DFT results

We ran PBEsol ΔSCF on r²SCAN+rVV10 geometries on a Ga atom (in C4H10GaO; bonded to O and C, and to 2 O of the surface) of the adsorbed product of the step O-GaEt2* + N2O → O-GaEt(OEt)* + N2 (earlier: GaEt3 binds at O-H and loses Et as C2H6) on hydroxylated (010) face of beta-Ga2O3 bearing 5.8 terminal and 5.8 bridging OH groups per square nanometer (coverage 0.73 per nm²) (remark: its lab check passed, but had no case like this; its calibration, in a metal, may not carry over; the product may have lower forms) and found that its BE(Ga 2p3/2) relative to E_vac of the surface prior to adsorption (single-line experimental calibration) is 1122.69 eV.